Calculated properties

Task: estimate the r2SCAN+rVV10 result for Cs4AsBr (C2/c).
Answer: formation enthalpy -0.95 eV/atom

Q: What does r²SCAN give for Ru(Se2O5)(SeO4) (Cc, No. 9)?
A: The principal EFG component Vzz at the Ru site is 14.5 ×10²¹ V/m², the EFG asymmetry parameter η at the Ru site is 0.36, the magnitude of the Ru quadrupole coupling constant is 161 MHz and the Ru NQR frequency ν_NQR (highest line) is 47.2 MHz.